compound & space group & method & remark & result & measured \\
\hline
Na2ZnGeO4 & Pc & HSE06 hybrid DFT & - & calculated E$_{gap}$ 4.5 eV & - \\
YIrAl & Pnma & r2SCAN meta-GGA & - & formation energy -1.0 eV per atom & - \\
Ti$_{3}$SnO$_{8}$ & P2 & r2SCAN meta-GGA & - & formation energy -2.9 eV per atom & - \\
Fe$_{4}$Ag & Fmmm & r2SCAN meta-GGA & - & theoretical density 8.42 g/cm3; ΔE vs. competing phases 164 meV atom⁻¹; crystal binding energy relative to isolated atoms 4.14 eV per atom; electronic DOS g(E$_{F}$) 0.56 per eV per atom & - \\
Sc3InN2 & P63/mmc & r2SCAN meta-GGA & - & surface energy γ of the lowest-energy face in its most stable termination 1.03 J/m2; electron work function for the energetically most favorable surface orientation and termination 4.38 eV & - \\
half-Heusler LaPdBi & - & r²SCAN+rVV10 & - & theoretical density 9.23 g/cm3; ΔE vs. competing phases -83 meV atom⁻¹; crystal binding energy relative to isolated atoms 4.83 eV per atom & - \\
clinopyroxene SrCoGe$_{2}$O$_{6}$ & - & r2SCAN meta-GGA & - & largest local moment 2.59 μ_B; spontaneous magnetization 0.00 T; energy by which FM order is favored over the best competing order -5 meV per magnetic atom & - \\
TmV$_{3}$O$_{9}$ & C2/c & r²SCAN+U & 4f moments left out & magnetic moment 0.0 μ_B/atom & - \\
Pd$_{8}$SbAs$_{2}$(51$\bar{1}$) slab & C2/m & the study of adsorption in HSE06+D4 (starting from r²SCAN's structures) & - & ΔE$_{ads}$ of H (HSE06-D4) -0.59 eV; ΔE$_{ads}$ of S (HSE06-D4) -1.78 eV; HSE06+D4 adsorption energy difference (H minus S) 1.19 eV & - \\
CoNbO$_{4}$ & I4$_{1}$md & r2SCAN meta-GGA & - & theoretical density 5.85 g/cm3; ΔE vs. competing phases 68 meV atom⁻¹; crystal binding energy relative to isolated atoms 5.92 eV per atom & - \\
BaPdS$_{2}$(010) slab & Cmcm & r2SCAN meta-GGA & - & γ$_{surf}$ 0.5 J/m2 & - \\
La3GaOS5 & Pnma & r2SCAN meta-GGA & - & G 41 GPa; modulus of elasticity in tension 105 GPa & - \\
Sr$_{2}$AlO$_{4}$ & I4/mmm & r2SCAN meta-GGA & - & formation energy -2.9 eV per atom & - \\
Tl2O3 & Ia-3 & r²SCAN+rVV10 & - & theoretical density 10.29 g/cm3; ΔE vs. competing phases -237 meV atom⁻¹; crystal binding energy relative to isolated atoms 3.49 eV per atom & density 10.2 g/cm³, cohesive energy 3.12 eV per atom (heats of formation) \\
Fe$_{7}$Ni$_{2}$(01$\bar{1}$3) slab & P$\bar{3}$m1 & r2SCAN meta-GGA & on (01−13), next to Fe & ΔE‡_diss(H$_{2}$*, r²SCAN) 0.01 eV; r2SCAN dissociative adsorption energy of H$_{2}$ (adjacent fragments) -1.28 eV; r2SCAN transition-state energy for H$_{2}$ dissociation -0.23 eV & - \\
ZrOS & P213 & HSE06 hybrid DFT & - & calculated E$_{gap}$ 3.5 eV & - \\